orthorhombic BiN$_2$F$_5$ in Immm, biaxially strained by +3% in the (100) plane | GW (G₀W₀@r2SCAN) | computed E$_g$^dir 6.752 eV
Sr5Bi2OTe in P4/mmm | DD-PBE0 | computed E$_g$^dir 1.243 eV
tetragonal NaBaSeF in P4/nmm | HSE06 | computed E$_g$^dir 3.881 eV | hole conductivity effective mass (directional harmonic mean) 0.945 m_e
Cu2PbGeS2Se2 in C2 | HSE12 | computed E$_g$^dir 2.581 eV